Computed values

Ge(111) whose outermost Ge atoms each hold one H, reaction Ge-H* + InMe3 → Ge-InMe2* + CH4 (ligand exchange on a hydrogen-ended surface), slab model with a 1.25 nm² lateral cell
functional: transition-state theory on ωB97M-V//r2SCAN+rVV10 with a CCSD(T) cluster correction
remark: not checked against measurements
log₁₀ of the rate of crossing the barrier from the gas, per free site, in s⁻¹, at p = 1 Torr and T = 100 °C: -9.8
log₁₀ of the rate of crossing the barrier from the gas, per free site, in s⁻¹, at p = 1 Torr and T = 200 °C: -7.7
log₁₀ of the rate of crossing the barrier from the gas, per free site, in s⁻¹, at p = 1 Torr and T = 300 °C: -6.4
log₁₀ of the rate of crossing the barrier from the gas, per free site, in s⁻¹, at p = 1 Torr and T = 400 °C: -5.4
lg(k/s⁻¹), adsorbed state → TS, at 100 °C: -3.2
lg(k/s⁻¹), adsorbed state → TS, at 200 °C: 0.1

bare GaAs(110), reaction PH3(g) → PH2* + H* (dissociative adsorption; PH2 goes to the Ga atom and H to the Bi atom) at two bonded surface atoms (bare Ga and bare Bi), slab model with a 1.35 nm² lateral cell
functional: transition-state theory on rev-vdW-DF2//r2SCAN+rVV10
remark: r2SCAN+rVV10 missed its lab check on barriers; a higher saddle may lie on the way
log₁₀ of the rate of crossing the barrier from the gas, per free site, in s⁻¹, at p = 1 Torr and T = 400 °C: -3.4
log₁₀ of the rate of crossing the barrier from the gas, per free site, in s⁻¹, at p = 1 Torr and T = 550 °C: -2.2
log₁₀ of the rate of crossing the barrier from the gas, per free site, in s⁻¹, at p = 1 Torr and T = 700 °C: -1.3
lg(k/s⁻¹), adsorbed state → TS, at 400 °C: 2.9
lg(k/s⁻¹), adsorbed state → TS, at 550 °C: 4.8
lg(k/s⁻¹), adsorbed state → TS, at 700 °C: 6.1